Within DFT-PBEsol, LiCaLaN2 [P3m1] is found to have a magnetization M of 0.00 μB/atom.

Ta4CoGe [I422, No. 97] was studied in DFT-r2SCAN, where its E_form equals -0.30 eV atom⁻¹.

Au2Ga2Sb [I4/mmm, No. 139] was studied in DFT-PBEsol, where its mean atomic volume equals 19.3 Å^3/atom.

Within an optimally tuned hybrid, C2ON2 [Cmcm, No. 63] is found to have a calculated bandgap energy of 4.18 eV.

SnIF [Ama2, No. 40] (wavelength: 1064) was studied in crystal optics for second-harmonic generation (r²SCAN's bands, shifted to HSE06's gap), where its birefringent walk-off at the best phase-matching orientation for a 1064 nm pump equals 14.8 °, its birefringence at 1064 nm equals 0.813 and its short-wavelength phase-matching limit of the SHG output equals 445 nm.

Within DFT-r2SCAN, Pt2AgGa [I4/mcm] is found to have a magnetization M of 0.00 μB/atom.

Within DFT-r2SCAN, Rh2O3 [R-3c] is found to have a pressure derivative of the average refractive index (dn/dP) of -6.88 10⁻³ per GPa, a maximum stress-optic coefficient of 28.48 per TPa, a maximum acousto-optic figure of merit M_2 for longitudinal waves of 44.42 10⁻¹⁵ s³/kg and a Brillouin figure (n⁷p²/ρv)_max of 1029.2 10⁻⁹ m² s/kg.

KLiS [P4/nmm, No. 129] was studied in perturbation theory (r²SCAN), where its high-frequency dielectric constant ε_∞ used in the AMSET calculation equals 3.4.

BaTb2MgO5 [I4/mcm, No. 140] was studied in DFT-r2SCAN (remark: 4f moments left out), where its magnetization M equals 0.00 μB/atom.

Within r²SCAN+rVV10, LiNbSi2P4 [P6_3/mmc, No. 194] is found to have a ρ of 3.29 g/cc, a cohesive energy of 4.50 eV atom⁻¹ and a N(E_F) of 0.175 per eV per atom.

Ti2Cu2In [P4/mbm, No. 127] (wavelength: 300, thickness: 10) was studied in r²SCAN, for the best-conducting or the mean polarisation (remark: above a zero of ε1 at 0.46 eV that is too damped to count), where its first plasmon energy E_p (best-conducting or mean polarisation) equals 14.45 eV.

Ac2NiSn [Fm-3m, No. 225] was studied in the learned potential PET-OMATPES, at its own relaxed structure and not DFT's, where its MLIP-relaxed volume equals 30.45 Å^3/atom, its MLIP formation energy (MLIP-relaxed structures) equals -0.305 eV atom⁻¹ and its formation energy with respect to competing phases, with relaxations and energies from the same ML interatomic potential equals 282 meV/atom.

brannerite-type zinc metavanadate was studied in DFT-r2SCAN (remark: with a line 98% as strong at 304 cm⁻¹), where its frequency of the most intense Raman mode in the 120–400 cm⁻¹ range equals 173 cm-1.

Li4MnZr2Br12 [Cmmm, No. 65] was studied in a learned potential, at 300 K with vibrations, on a structure that the potential relaxed and DFT didn't, where its mean atomic volume at room temperature from a machine-learned force field with lattice vibrations equals 25.80 Å^3/atom.

RbCaSb [P4/nmm, No. 129] was studied in r²SCAN+rVV10, where its Brillouin figure (n⁷p²/ρv)_max equals 96.8 10⁻⁹ m² s/kg, its pressure derivative of the average refractive index (dn/dP) equals 2.24 10⁻³ per GPa, its maximum stress-optic coefficient equals 26.2 per TPa and its maximum acousto-optic figure of merit M_2 for longitudinal waves equals 8.22 10⁻¹⁵ s³/kg.

epsilon-titanium hydride [I4/mmm, No. 139] was studied in DFT-r2SCAN, where its ρ equals 3.89 g/cc, its decomposition energy (negative if stable) equals -64 meV/atom, its cohesive energy equals 3.66 eV atom⁻¹ and its N(E_F) equals 0.27 per eV per atom. As measured, TiH2 (I4/mmm) has a density of 3.9 g/cm³ (tetragonal). As measured, TiH2 (phase not stated) has a cohesive energy of 3.59 eV per atom.

Lu2PdO4 [Cmce, No. 64] was studied in DFT-r2SCAN, where its ρ equals 9.83 g/cc, its decomposition energy (negative if stable) equals 35 meV/atom and its cohesive energy equals 6.34 eV atom⁻¹.

K2BaSnS4 [Cm] was studied in DD-r²SCANH with spin-orbit coupling, where its excess of the smallest direct bandgap over the fundamental bandgap at the DD-r2SCANH level equals 0.00 eV.

Within DFT-HSE06, YBiF6 [Amm2, No. 38] is found to have a calculated min. direct gap of 6.48 eV and a calculated fundamental gap including spin–orbit effects of 5.44 eV.

Sr2ZnWO6 [P21/c] was studied in DFT-r2SCAN, where its ρ equals 6.92 g/cc, its decomposition energy (negative if stable) equals -12 meV/atom and its cohesive energy equals 5.72 eV atom⁻¹.

Within DFT-HSE06, tetragonal tantalum oxyphosphate is found to have a calculated min. direct gap of 5.98 eV.

Within G0W0 from r²SCAN, zinc phosphorus triselenide [R-3, No. 148] (start: r²SCAN) is found to have a minimum direct G0W0 band gap (r2SCAN starting point) of 2.72 eV and an energy of the minimum direct gap above E_g in r²SCAN-based G₀W₀ of 0.27 eV.

Within Boltzmann equation in PET-MAD, on a structure that the potential relaxed and DFT didn't, NaZnP [P63/mmc] (temperature: 300) is found to have a directionally averaged lattice contribution to the thermal conductivity at room temperature (MLFF + BTE) of 3.31 W/m-K, a lattice thermal conductivity (LTC) along the highest-LTC direction, MLFF-based BTE, 300 K of 4.44 W/m-K, a LTC in the most thermally resistive direction at room temperature from the phonon Boltzmann equation with MLIP force constants of 1.04 W/m-K, a ratio of maximum to minimum directional lattice thermal conductivity at room temperature from the Boltzmann transport equation with a machine learning interatomic potential of 4.29, an isotopically pure mean κ_L at room temperature (MLIP, BTE) of 3.38 W/m-K and a mean relative phonon linewidth at room temperature (BTE, machine-learning potential) of 2.7 %.

PbHg2SeS2 [P1, No. 1] was studied in r²SCAN with spin-orbit coupling, where its energy gap from the r2SCAN meta-GGA with spin-orbit interaction equals 1.27 eV.